Simulation summary

Formula & Case & Method & Bader partial charge on the reacting Ru atom in the transition-state structure [e] & Bader partial charge on the reacting C atom in the transition-state structure [e] & Bader partial charge on the reacting H atom in the transition-state structure [e] \\
\hline
bare Ru(0001) & reaction Hf(NMe2)4 → C8H23HfN4* + H* (by C-H scission; Hf(NMe2)4 = tetrakis(dimethylamido)hafnium) at a full inhibitor layer of p-toluidine (bound by toluidine → C7H8N* + ½ H2; 1.9 per nm²), less one molecule per cell,, 1.57 nm² cell & r2SCAN+rVV10 & 0.06 & 0.20 & -0.04 \\